{"compound": "freestanding (0001)-oriented film of wurtzite ZnO (P63mc, 10 cation layers thick)", "system": "2×2 in-plane supercell, A = 36 Å², 2 OH⁻ added to the positive termination and an equal number of H⁺ to the negative one", "method": "r2SCAN+rVV10", "remark": "not checked against measurements", "cation layer 7–8 spacing (numbering from the +P face) [angstrom]": 2.606, "cation layer 8–9 spacing (numbering from the +P face) [angstrom]": 2.605, "cation layer 9–10 spacing (numbering from the +P face) [angstrom]": 2.613}